Simulation summary

Q: What does r²SCAN give for a Ge vacancy with added 2 H near the interface of pseudomorphic Si0.5Ge0.5 on Si(001) (distance from interface 1 into the Si0.5Ge0.5: 3.5 Å) (remark: one site in one model; this method missed its lab check)?
A: The r(Si-H) at charge 0 is 1.474 Å, the harmonic Si-H stretch frequency at charge 0 is 2254 cm^-1, the anharmonic Si-H stretch vibration wavenumber, q = 0 is 2175 cm^-1, the harmonic Si-D stretch wavenumber at charge state 0 is 1621 cm^-1 and the anharmonic fundamental Si–²H stretch wavenumber, charge state 0 is 1581 cm^-1.

Task: estimate the r²SCAN result for a Si vacancy with added 2 H near the interface of HfO2 on Si(001) (3.1 Å deep in Si, interface 1, top HfO2/Si(001) interface) (remark: one site in one model; this method missed its lab check).
Answer: r(Si-H) at charge 0 1.492 Å, harmonic Si-H stretch frequency at charge 0 2141 cm^-1, anharmonic Si-H stretch vibration wavenumber, q = 0 2049 cm^-1, harmonic Si-D stretch wavenumber at charge state 0 1540 cm^-1 and anharmonic fundamental Si–²H stretch wavenumber, charge state 0 1493 cm^-1